Computed values

| Compound | Symmetry | Functional | Result |
|---|---|---|---|
| GaMg₄Ba | Pmma, No. 51 | r²SCAN | interband ε2 (0.5 eV) 39; interband ε2 (0.75 eV) 30; interband ε2 (1 eV) 34; interband ε2 (1.25 eV) 42; interband ε2 (1.5 eV) 38; interband ε2 (2 eV) 27 |
| Rh₅Hf₂Ge | Pbam, No. 55 | r²SCAN | interband ε2 (3 eV) 20; interband ε2 (5 eV) 13 |
| AlGa₂Cu₈ | C2/m, No. 12 | r²SCAN | interband ε2 (0.5 eV) 60; interband ε2 (0.75 eV) 38; interband ε2 (1 eV) 22; interband ε2 (1.25 eV) 12; interband ε2 (1.5 eV) 7.7; interband ε2 (2 eV) 9.4 |
| Mo₂ScY | P4mm, No. 99 | r²SCAN | interband ε2 (3 eV) 18; interband ε2 (5 eV) 10 |
| Cu₈K₃Se₆ | C2/m, No. 12 | r²SCAN | interband ε2 (0.5 eV) 3.9; interband ε2 (0.75 eV) 1.4; interband ε2 (1 eV) 1.9; interband ε2 (1.25 eV) 1.6; interband ε2 (1.5 eV) 2.0; interband ε2 (2 eV) 3.2 |
| Ni₄MgLa₂Sb₃ | P4̄m2, No. 115 | r²SCAN | interband ε2 (3 eV) 8.3; interband ε2 (5 eV) 10 |
| CrB-type PtHf | - | r²SCAN | interband ε2 (3 eV) 13; interband ε2 (5 eV) 12 |
| AlGaCu₂Pd₂Ti₂ | P4̄m2, No. 115 | r²SCAN | interband ε2 (3 eV) 14; interband ε2 (5 eV) 12 |